We ran r²SCAN on Hf8C3N3 (space group C2/m) (+1% biaxial strain in the (001) plane) and found that its cell volume per atom is 14 Å³ per atom. We ran CHGNet 0.3.0 (machine-learned potential) on Fe₃Au₃O₈ (space group R32, no. 155) ((0001) biaxial strain, ε = -3%) and found that its cell volume per atom is 13 Å³ per atom.